Computed values

Formula & Symmetry & System & Method & Quadrupole coupling eQVzz/h of ⁹¹Zr [MHz] & Net spin on the atom (in its Voronoi cell) [electrons] \\
\hline
monoclinic ZrO₂ & P2₁/c & Ge incorporated on the Zr sublattice complexed with the O vacancy, charge -1, spin 1/2, on the O site with 3 Zr at a mean 2.09 Å, about C1 symmetry, nucleus: Zr with 6 O at 2.03 to 2.19 Å, 3.5 Å from the atom with the most spin & r2SCAN on HSE06 geometries & -67.0 & 0.075 \\